Calculated properties

1. BaS₂O₇ (space group #2): r2SCAN energy above the hull (EAH) 14 meV/atom, cohesive energy of the solid 4.72 eV/atom, volumetric mass density 2.74 g/cm³
2. KV₅Se₈ (space group #8), for T = 600 K: r2SCAN force from third-order IFCs as % of that from second-order IFCs at classical thermal displacements 26, 100 × τ_4ph⁻¹/τ_total⁻¹ for heat-carrying modes 17, percent of lattice heat conduction due to interband phonon tunneling 26